At the MACE-MPA-0 (machine-learned potential) level, Zr4Hf4SiCN6 in P2/m (remark: doubtful: the cell and its end members may not have kept one structure) shows a formation energy referenced to the R-3m phases of Hf2Zr2CN3 and Hf2Zr2SiN3 of 99.75 meV per atom.